First-principles data

1. ZrMoSe4 (space group Pmmn): PET-MAD-S 1.6 (machine-learned potential) (remark: doubtful: it includes the strain energy of another functional's geometry) formation energy from the elements -1.00 eV/atom